First-principles data

MgNbIrZn [F-43m] by r2SCAN meta-GGA → volume per atom 15.6 Å^3/atom
Li4RhIrPd8Ag6In12 [F-43m] by rev-vdW-DF2 → magnetization M 0.00 Bohr magnetons per atom
pyrochlore lutetium digermanate [Fd-3m] by the study of doping limits (r2SCAN, against HSE06's band edges) → p-type Fermi level limit above Ev 1.26 eV, upper limit of the Fermi level under n-type doping, measured down from the CBM 0.97 eV
Hf2Fe3Si [P6_3/mmc] by GGA-PBEsol → magnetization M 0.64 Bohr magnetons per atom
rhombohedral LaCuO3 by r2SCAN meta-GGA → ρ 7.24 g/cc, E_coh 5.54 eV/atom
Li3In4N4 [R3m] by r2SCAN meta-GGA → fractional area of the dominant set of symmetry-equivalent faces on the Wulff polyhedron 66 %, degree of elongation of the equilibrium particle shape 1
PbHg3In2Te8 [P-4] by r2SCAN+rVV10 → bulk modulus K 30 GPa
Y3Ir [Pnma] by r2SCAN meta-GGA → ρ 7.01 g/cc, energy relative to competing phases 2 meV per atom, E_coh 5.47 eV/atom, N(EF) 0.96 per eV per atom
MgW2O6 [Pmn2_1] by r2SCAN+U → volume per atom 11.6 Å^3/atom
Sc8ThGe2S8 [P2/m] by r2SCAN meta-GGA → energy relative to competing phases 33 meV per atom, N(EF) 0.33 per eV per atom
alpha′-digallium trisulfide [Cc], P substituting for S by the study of a defect (r2SCAN, against HSE06's band edges) → ΔHf of the defect at EF = E_VBM + Eg/2 in its most favorable growth limit 1.26 eV
PrErS3 [P2_1/m] by r2SCAN meta-GGA → bulk modulus K 82 GPa
ZnAlSiN3 [I-42d] by r2SCAN+rVV10 → magnetization M 0.00 Bohr magnetons per atom
ordered Ga0.125Al0.875N [Cm] by r2SCAN meta-GGA → magnetization M 0.00 Bohr magnetons per atom
Ru3Pt2 [R3m], (0001) face, sites: 2 by RPA, on RPBE's structures → ΔE_H* (RPA) -0.24 eV, adsorption energy of CO in the random phase approximation -0.99 eV, RPA relative adsorption energy Ead(H) − Ead(CO) 0.76 eV
Ti4Ta2C5 [C2/m] by r2SCAN meta-GGA → bulk modulus K 231 GPa
Li3Co4Al5 [P4/mmm] by r2SCAN meta-GGA → volume per atom 13.3 Å^3/atom
PtAlO2 [R-3m] by DFT-LDA → magnetization M 0.00 Bohr magnetons per atom
AuAlF8 [P21], (001) surface by r2SCAN+rVV10 → electron affinity (semilocal DFT) 8.14 eV, semilocal ionization energy 10.09 eV
Al2O [P-3m1], (01-12) surface by r2SCAN+rVV10 → vacuum work function 3.95 eV
LaTh2ON3 [Pnma] by r2SCAN+rVV10 → bulk modulus K 133 GPa
ordered Rb0.5K0.5Sn [I4_1/acd], (111) face by r2SCAN+rVV10 (remark: perhaps lowered by a distortion) → surface energy σ 0.36 J/m2
Sc2CoGa [P4/mmm], (001) face by r2SCAN meta-GGA → surface energy σ 1.68 J/m2
Sr2Ca3V3O13 [P2_1/m] by r2SCAN+U → volume per atom 14.6 Å^3/atom